Simulation summary

LaCuAl3 in I4mm | r2SCAN | percent a-axis strain at 1% volumetric strain: 0.34 | relative change in cell parameter c (%) for a relative volume change of 1%: 0.32
Sr5P4 in Cmce, T/K = 300 | r2SCAN+rVV10 | κ_L,a: 2.1 W m⁻¹ K⁻¹ | lattice thermal conductivity κ_l in the b direction: 2.0 W m⁻¹ K⁻¹ | lattice part of the thermal conductivity along c: 2.4 W m⁻¹ K⁻¹
antiperovskite Ca3PN in Pnma | r2SCAN | frequency of the most intense IR-active phonon: 346 cm⁻¹ | integrated IR intensity (strongest peak): 1000 km/mol | sum of infrared (IR) band intensities: 4960 km/mol | frequency of the highest polar LO mode: 505 cm⁻¹
CuGePS in R3m, electrons | HSE06 + SOC | maximum power factor per unit relaxation time (PF/τ) for Seebeck magnitudes ≥ 100 μV/K at 600 K: 37 ×10¹⁰ W/(m K² s)
CuZnF6 in R-3 | r2SCAN | average frequency weighted by the Cu partial VDOS: 313 cm⁻¹ | average frequency weighted by the Zn partial VDOS: 210 cm⁻¹ | average frequency weighted by the F partial VDOS: 282 cm⁻¹
Ba2BiInO6 in Fm-3m, holes in the valence band | r2SCAN + SOC (remark: The undoped crystal's own electrons and holes change the coefficient by 10 μV/K or more up to 10¹⁹ per cm³ at 300 K, up to 10²⁰ at 600 K and up to 10²¹ at 900 K, and the second set's often at heavier doping and lower temperature too. Those values, of which some even have their sign reversed, hang on the gap, and on giving electrons and holes the same relaxation time. r2SCAN usually makes a gap too narrow. HSE06 gives these bands a gap of 0.89 eV) | (S²σ/τ)_max at T = 300 K: 35 ×10¹⁰ W/(m K² s) | (S²σ/τ)_max at T = 600 K: 65 ×10¹⁰ W/(m K² s) | (S²σ/τ)_max at T = 900 K: 68 ×10¹⁰ W/(m K² s)
alpha-HgI2 in P42/nmc, electrons as charge carriers | r2SCAN + SOC | S at carrier concentration 1e+18 cm⁻³ and T = 900 K: -452 μV K⁻¹ | S at carrier concentration 1e+19 cm⁻³ and T = 900 K: -260 μV K⁻¹ | S at carrier concentration 1e+20 cm⁻³ and T = 900 K: -116 μV K⁻¹
Li5Pt2H9 in I4/mcm | r2SCAN + SOC (remark: The undoped crystal's own electrons and holes change the coefficient by 10 μV/K or more up to 10¹⁹ per cm³ at 300 K, up to 10²⁰ at 600 K and up to 10²⁰ at 900 K, and the second set's often at heavier doping and lower temperature too. Those values, of which some even have their sign reversed, hang on the gap, and on giving electrons and holes the same relaxation time. r2SCAN usually makes a gap too narrow. HSE06 gives these bands a gap of 0.78 eV) | 300 K thermoelectric power (TEP) without doping: -181 μV K⁻¹ | 600 K thermoelectric power (TEP) without doping: -116 μV K⁻¹ | 900 K thermoelectric power (TEP) without doping: -106 μV K⁻¹